Calculated properties

| formula | symmetry | system | theory | theoretical energy band gap [eV] | observed |
|---|---|---|---|---|---|
| zinc-blende GaN | #216 | +1.6% strain applied along the [001] axis | DFT-HSE06 | 2.7 | unstrained GaN (zincblende, F-43m): band gap 3.3 eV (0 K, direct) |
| Nb$_5$VN$_3$ | #8 | ε$_{biax}$ = -0.75% in the (001) plane | RPBE | 0.0 | - |
| Cr2OSBr2 | Pmm2 | - | HSEsol | 2.1 | - |
| W$_2$Te$_3$S | - | 2D slab, under an in-plane biaxial strain of +1.5% | DFT-HSE06 | 1.6 | - |